DFT results

r2SCAN+U run on Ca2CoNbO6 (space group P21/m) finished: hole effective mass along b = 0.70 m_e, hole effective mass mh* at 9° from [001] = 5.0 m_e, mh* (9° from a*) = 11 m_e